First-principles data

intermetallic Na$_{3}$Pb$_{2}$ [No. 12] | PBE (remark: doubtful) | DOS near E$_{F}$ (about ±0.2 eV): 0.296 states/eV per atom
CdI2-type TiTe$_{2}$, +3% (0001) biaxial strain, out-of-plane dimension fixed | LDA | DOS near E$_{F}$ (about ±0.2 eV): 0.495 states/eV per atom | Fermi-surface average of v$_{F}$: 3.927 10⁵ m/s | elastic strain energy: 17.48 meV per atom | ⟨σ$_{∥}$⟩ (tension positive): 3.505 GPa
TiCdH$_{3}$F$_{3}$ [No. 47], uniaxial strain ∥ [010]: -2.4% | revPBE | DOS near E$_{F}$ (about ±0.2 eV): 0.107 states/eV per atom | spin polarization P close to the Fermi level: 68.90 % | maximum local spin moment: 0.381 Bohr magnetons
LaNi$_{2}$P$_{2}$ (lanthanum nickel phosphide) [No. 139] | RPBE | DOS near E$_{F}$ (about ±0.2 eV): 0.420 states/eV per atom
intermetallic InAl$_{2}$ [No. 139] | PBEsol | DOS near E$_{F}$ (about ±0.2 eV): 0.448 states/eV per atom
intermetallic W$_{2}$Ni [No. 225] | LDA | DOS near E$_{F}$ (about ±0.2 eV): 1.216 states/eV per atom | Fermi-surface average of v$_{F}$: 4.005 10⁵ m/s | stiffness matrix element C11: 314.3 GPa | stiffness matrix element C12: 244.7 GPa | stiffness matrix element C44: -67.84 GPa
SrLi2Si2 [I4/mmm] | r²SCAN+D4 | DOS near E$_{F}$ (about ±0.2 eV): 0.345 states/eV per atom
D022 Ni$_{3}$V | revTPSS | DOS near E$_{F}$ (about ±0.2 eV): 0.683 states/eV per atom | Fermi-surface average of v$_{F}$: 2.679 10⁵ m/s